Formula; Symmetry; System; Method; Result
Gd3Pd7P4; C2/m; -; PBE+U; magnetic moment 0.00 μB/atom
WMoO6; P21; ε_[010] = +3%, uniaxial; PET-OMAD-S (machine-learned potential); mean atomic volume 14.0 Å3/atom
Ti2NbVO8; Cmm2; at a pressure of 12 GPa; DFT (r2SCAN); magnetic moment 0.16 μB/atom
V6PtSi; Pm-3; -0.75% biaxial strain in the (001) plane; PET-OMat-S (machine-learned potential); mean atomic volume 13.3 Å3/atom